Pb3SSe2 (space group I4/mmm) was studied in GGA-PBEsol, where its ρ_calc equals 8.161 g/cm^3, its mean distance to the closest neighbouring atom equals 2.986 Å, its cell parameter a equals 4.271 Å, its c-axis lattice parameter equals 18.10 Å and its average distance from the Pb site to its 6 nearest neighbors equals 3.020 Å.